| Crystal | System | Functional | Remark | Initial-state O 1s binding-energy shift (relative to its element's mean in the defect-free film) [eV] | Initial-state O 1s binding-energy shift (relative to the same atom without the defect) [eV] |
|---|---|---|---|---|---|
| a-InGaZnO4 at a low density of 5.53 g/cm³ | O atom (bonded to 1 In, 2 Ga and 1 Zn; 3.22 Å from the defect) at interstitial H (charge +1; as a hydroxyl; nearest metals In at 2.6 Å, In at 2.6 Å, Zn at 2.8 Å, Ga at 3.0 Å and Ga at 3.0 Å) | r2SCAN | not checked against measurements; a learned potential made the glass; without the cell's charged background, about 0.2 eV higher per unit of positive charge; with the core hole its sign may differ | 0.01 | 0.07 |